First-principles data

AuAl2 (space group Fm-3m), Sc migration by the vacancy mechanism, on Al's site, paired with a vacancy of Al by RPBE on r2SCAN geometries (remark: not checked against measurements) => vacancy–solute binding energy, positive for attraction 0.11 eV
a free-standing (010) film of 6 cation layers cut from polar orthorhombic (Pca21) ZrO2, polar axis c, with 4 H2O taken up on each face per 27 Å² cell by one-shot HSE06 on r2SCAN+rVV10 orbitals and geometries (remark: the same calculation in r2SCAN+rVV10 missed its lab check; the bare film is only metastable) => ΔE$_{ads}$ per H$_{2}$O vs. the bare slab (exothermic if negative) -1.002 eV
splitting of surface-bound Ni(CH$_{2}$CHCH$_{2}$)$_{2}$ into surface-bound Ni(CH$_{2}$CHCH$_{2}$)(CH$_{2}$CHCH) and H on the Ni/Si-terminated (111) face of NiSi already carrying 7.8 adsorbed nickel atoms per square nanometer, lateral cell area: 1.16 nm² by rev-vdW-DF2 (remark: this method missed its lab check on clean surfaces' barriers; the barrier may be far too high, as the path may not begin at the reactant's lowest pose; a lower path, on which other bonds change too, may exist) => TS energy vs. gas-phase reactant -2.79 eV
CH$_{3}$CC adsorbed on Al/Cu-terminated θ-CuAl$_{2}$ (101) slab by optB88-vdW//rev-vdW-DF2 (remark: the same calculation in rev-vdW-DF2 missed its lab check) => formation energy referenced to gas-phase CH$_{4}$ and H$_{2}$ 3.80 eV
HfF4(-111), top Hf atom (originally bonded to 6 F) carrying 4 NMe2 (the surface has 4 F fewer), 1.78 nm² cell by r2SCAN+rVV10 (remark: a state may be metastable) => Hf Bader charge 2.44 e, combined Bader charge of the ligands -2.12 e, outward displacement Δz of the hafnium atom 1.15 angstrom, length of the shortest bond between Hf and a surface atom 2.32 angstrom, no. of Hf-surface bonds left 1
MgSe$_{2}$Zn (space group P$\bar{4}$m2), substitutional nickel impurity at the zinc site, ordered phase of the alloy by r2SCAN+rVV10 => nickel Bader net charge at a total defect charge of +1 0.74 e, nickel Bader net charge at a total defect charge of 0 0.75 e, nickel Bader net charge at a total defect charge of -1 0.45 e
Si(111), with one H on each top Si atom, etch step (*Si)SiF3 + HF(g) + HF(g) → *SiH + HF(g) + SiF4(g) (HF breaking the last Si-Si back bond, with a second HF as the proton's relay; once the site has reacted with 2 HF), 1.15 nm² cell by r2SCAN+rVV10 (remark: the relay never takes the proton) => ZPE correction to the activation energy from the adsorbed state -0.15 eV, ΔZPE‡ (separated reactants → TS) 0.00 eV
MgSiO$_{3}$ (amorphous), reaction Mg-O + NH3 → Mg-NH2 + H-O of one molecule with one Mg-O bond, site picked for a low product: 1.88 Å bond, attacked Mg coordinated by 4 O, leaving O coordinated by 1 Si and 2 Mg at 118°, 119° to the bond by PBE0-D3(BJ) on r2SCAN+rVV10 geometries (remark: barely checked against measurements; a learned potential made the glass; other bonds change too; probably about 0.2 eV too low, to judge by coupled cluster on molecules; the search is unsure in glasses with a metal; the attacked bond doesn't fully break) => E(TS) − E(free molecule) − E(empty glass) 1.05 eV, barrier height from the molecule's lowest-energy configuration adjacent to the bond 2.25 eV
(101) face of alpha-cristobalite (SiO$_{2}$) bearing 4.9 fluorine atoms per square nanometer, N atom (bonded to 2 C and Si) of intact adsorbed SiMe2(NMe2)2, coverage 0.61 × 10¹⁴ cm⁻² by HSE06 ΔSCF on r2SCAN+rVV10 geometries (remark: its lab check passed, but had no case like this) => N 1s core-level binding energy (CLBE, from the surface's pre-adsorption vacuum level, aligned to one measured peak) 404.92 eV
Ta(CH$_{3}$)$_{2}$(NH$_{2}$)Cl$_{2}$* → Ta(CH$_{3}$)$_{2}$(NH)Cl$_{2}$* + H* on the N-terminated ε-TaN(10$\bar{1}$1) surface by harmonic transition-state theory on optB88-vdW//rev-vdW-DF2 (remark: the same calculation in rev-vdW-DF2 missed its lab check on barriers; a bond is so stretched that an adsorbate may be little more than its pieces; the barrier may be far too high, as the path may not begin at the reactant's lowest pose) => log10 k$_{f}$(200 °C) in s⁻¹ 2.2, log10 k$_{f}$(300 °C) in s⁻¹ 4.4, log10 k$_{f}$(400 °C) in s⁻¹ 5.9
MnCl2(10-14), reaction Mn* + Cl* + iPrOH(g) → Mn(OiPr)* + HCl(g) at a top Mn atom (originally bonded to 5 Cl), 1.58 nm² cell by HSE06-D3(BJ)//r2SCAN+rVV10 (remark: not checked against measurements) => reaction energy for uptake of the ligand 0.59 eV
alpha-GeSe, substitutional beryllium impurity at the germanium site by DD-RSH-CAM => single stable charge state of the dopant 0.00 e
conversion of S(O)$_{2}$(OH)(OOH) and SiH$_{2}$(OH)(SbH$_{2}$) to H$_{2}$SO$_{4}$ and SiH$_{2}$(OH)(OSbH$_{2}$) in an aqueous medium, 1 mol dm⁻³ in pure water, undissociated forms, no explicit solvent by ωB97M-V/SMD//B3LYP-D4 (remark: checked against only a few measurements) => ΔG$_{rxn}$ at 25 °C -446.5 kJ mol⁻¹, reaction energy (electronic, no ZPE or thermal corrections) -450.8 kJ mol⁻¹
aqueous species Hf(C$_{2}$H$_{4}$NO$_{2}$)$_{2}$(OH)$_{4}$²⁻, pentagonal bipyramidal, singlet, ligand bound by 2 amine N and 1 carboxyl O; ligand, in any protonation state: glycinate by ωB97M-V/SMD//B3LYP-D4 with no outer waters => intrinsic atomic orbital (IAO) charge of the Hf atom 1.61 e, mean intrinsic atomic orbital charge per glycinate ligand -0.66 e, average IAO charge per hydroxide ligand -0.57 e, highest IAO charge on any H atom 0.376 e
F-covered Ta(110) (3.3 F atoms per nm² on the terrace), etch step *TaF + *F → TaF2(g) (the Ta is an adatom, and takes F from the terrace), A = 1.23 nm² per surface cell by rev-vdW-DF2//r2SCAN+rVV10 (remark: not checked against measurements; a higher saddle may lie on the way; its electronic state is in doubt; the open-shell product is less sure) => overall barrier including desorption (largest rise from any state to a later one) 4.62 eV
cyclo[CCCHCHCHCH] adsorbed on Ru/Si-terminated CsCl-type RuSi(110) precovered with 12.3 Si per nm², lateral cell area: 0.97 nm² by r2SCAN+rVV10//rev-vdW-DF2 (remark: the same calculation in rev-vdW-DF2 missed its lab check on clean surfaces) => formation energy referenced to gas-phase CH$_{4}$ and H$_{2}$ 6.94 eV, change in adsorption energy relative to the clean surface (positive = weaker binding) -0.99 eV
TiB2 (space group P6/mmm), La on Ti's site, rich limits set by the pure elements or spontaneous vacancies, ignoring other compounds by PBEsol on r2SCAN geometries (remark: not checked against measurements; may not be converged with the cell's size) => dissolution energy of La from bulk La (Ti-rich) 7.36 eV, dissolution energy of La from bulk La (B-rich) 3.97 eV
reaction HI* → H* + I* on Ru(0001) precovered with 1.9 (EtCp) per nm², lateral cell area: 1.59 nm² by rev-vdW-DF2 (remark: this method missed its lab check on clean surfaces' barriers) => barrier height from the adsorbed reactant to the transition state 0.14 eV, reverse barrier referenced to the products adsorbed separately 2.50 eV
amorphous Ga-Zn oxide (Ga:Zn = 1:1), O atom (bonded to 1 Ga and 2 Zn; 2.64 Å from the defect) at an O vacancy (charge 0; the missing O was bonded to 2 Ga and 1 Zn; nearest metals Zn at 1.4 Å, Ga at 1.7 Å, Ga at 3.0 Å, Ga at 3.1 Å and Ga at 3.4 Å) by r2SCAN meta-GGA (remark: such values missed their lab check; a learned potential made the glass) => C_Q (e²qQ/h) of ¹⁷O 4.53 MHz, EFG asymmetry parameter η 0.28
zinc-blende GeSi, substitutional boron impurity at the silicon site complexed with interstitial fluorine, an ordered alloy, charge -1, spin 1/2, about C3v symmetry, nucleus: Si with 4 Ge at 2.40 to 2.41 Å, 3.83 Å from the atom with the most spin, mean of 3 alike by DD-PBE0 on HSE06 geometries (remark: this charge is never the stable one; probably depends on the cell's size) => integrated spin magnetization in the atom's Voronoi volume 0.007 electrons
HfO$_{4}$Zr (space group Pc), substitutional yttrium impurity at the zirconium site complexed with interstitial hydrogen, total spin moment of 1 μB in the +1 charge state and 0 μB in the 0 charge state, with a metastable structure in the 0 charge state by r2SCAN meta-GGA (remark: the same atoms are lower as another defect; one charge would lose its carrier to a band) => generalized coordinate change ΔQ, charge states +1/0 2.47 amu^½ Å, maximum displacement of any atom between the q = +1 and q = 0 geometries 0.15 angstrom
Si$_{2}$V (space group P6$_{2}$22), B bound to the V vacancy, B coordinated by 4 Si and 3 V by r2SCAN+rVV10 on rescaled r2SCAN geometries (remark: not checked against measurements) => ZPE-uncorrected E$_{bind}$(B_i–vacancy) with attraction taken as positive 0.44 eV, trapping energy of interstitial boron at the vacancy (positive if trapping is favourable, including r2SCAN zero-point energy) 0.44 eV
aqueous [Fe(C6H5O7)(OH)(H2O)2]²⁻, octahedral, quintet, ligand bound by 1 alcohol OH and 2 carboxyl O, protonated at coordinated alcohol O; ligand, in any protonation state: citrate by B3LYP-D4/C-PCM with 12 explicit outer waters => average bond distance between Fe and the carboxyl O of the ligand 2.149 angstrom, average bond distance between Fe and the ligand's alcohol OH group 2.239 angstrom, ⟨r(Fe–O$_{OH}$)⟩ 1.995 angstrom, Fe–water bond distance (avg.) 2.220 angstrom, n$_{HB}$ donated to outer-shell waters 5, number of H-bonds accepted by the solute from the outer waters 13
β-N$_{4}$Si$_{3}$, substitutional germanium impurity at the silicon site complexed with a substitutional germanium impurity at the silicon site, charge -2, atom: Ge with 4 N at 1.78 to 1.88 Å, part of the defect by HSE06 ΔSCF on r2SCAN geometries (remark: such values missed their lab check) => Ge 2p core-level shift with respect to Ge_Si in the 0 charge state -1.18 eV